{"formula": "orthorhombic LiEuO₂ (lithium europium oxide)", "sg": "Pnma, no. 62", "xc": "DFT (PBEsol)", "DOS near E_F (about ±0.4 eV) [states/eV per atom]": 1.211, "near-E_F spin polarization [%]": 100, "largest on-site spin moment [Bohr magnetons]": 6.036}
{"formula": "cubic Mn₇Fe intermetallic", "sg": "Fm3̄m, no. 225", "xc": "BEEF-vdW", "DOS near E_F (about ±0.4 eV) [states/eV per atom]": 1.523, "largest on-site spin moment [Bohr magnetons]": 0.000}
{"formula": "Sn2Cr3Se8", "sg": "C2/m", "xc": "MS0", "DOS near E_F (about ±0.4 eV) [states/eV per atom]": 0.235, "near-E_F spin polarization [%]": 7.77, "largest on-site spin moment [Bohr magnetons]": 3.109}
{"formula": "tetragonal RuRh₂Pt intermetallic", "sg": "I4/mmm, no. 139", "case": "Zn dopant on a Pt site (ZnPt), with 12.5% zinc", "xc": "HISS", "DOS near E_F (about ±0.4 eV) [states/eV per atom]": 0.700}
{"formula": "monoclinic ZrAg₅ intermetallic", "sg": "C2/m, no. 12", "case": "Cu dopant on an Ag site (CuAg) (next to 12 Ag), substituted fraction x = 1/30", "xc": "DFT (PBEsol)", "DOS near E_F (about ±0.4 eV) [states/eV per atom]": 0.440}
{"formula": "rhombohedral Mg₂Ni₃As (magnesium nickel arsenide)", "sg": "R3̄m, no. 166", "case": "neutral vacancy on the Ni sublattice (VNi), simulation box of 24 atoms", "xc": "HSE06 hybrid DFT", "DOS near E_F (about ±0.4 eV) [states/eV per atom]": 0.349}
{"formula": "orthorhombic In₃GaN₂As₂", "sg": "Amm2, no. 38", "xc": "DFT (PBEsol)", "DOS near E_F (about ±0.4 eV) [states/eV per atom]": 0.185}
{"formula": "rhombohedral La₈P₃Se₅", "sg": "R3̄m, no. 166", "case": "neutral vacancy on the Se sublattice (VSe) (site 1 of 3), simulation box of 32 atoms", "xc": "r2SCAN+SOC", "DOS near E_F (about ±0.4 eV) [states/eV per atom]": 0.469}
{"formula": "trigonal dititanium carbide", "sg": "P3̄m1, no. 164", "case": "neutral native C interstitial (Cᵢ), simulation box of 27 atoms", "xc": "DFT (PBEsol)", "DOS near E_F (about ±0.4 eV) [states/eV per atom]": 0.702}
{"formula": "monoclinic V₂Pt₂SSe₇", "sg": "Pm, no. 6", "case": "I dopant on a Se site (I(Se)) (site 2 of 7), substituted fraction x = 1/14", "xc": "BEEF-vdW", "DOS near E_F (about ±0.4 eV) [states/eV per atom]": 0.371, "near-E_F spin polarization [%]": 54.27, "total magnetic moment per cell [Bohr magnetons]": 4.941, "largest on-site spin moment [Bohr magnetons]": 1.407}
{"formula": "orthorhombic TiMo₂NbSe₈ (titanium molybdenum niobium selenide)", "sg": "Pmm2, no. 25", "case": "P dopant on a Se site (PSe) (next to 1 Mo and 2 Ti), substituted fraction x = 1/16", "xc": "rev-vdW-DF2", "DOS near E_F (about ±0.4 eV) [states/eV per atom]": 0.487}
{"formula": "hexagonal Ti₃Rh₂In₃ intermetallic", "sg": "P6̄2m, no. 189", "case": "Hf dopant on a Ti site (HfTi), substituted fraction x = 1/9", "xc": "HSE06 hybrid DFT", "DOS near E_F (about ±0.4 eV) [states/eV per atom]": 0.348}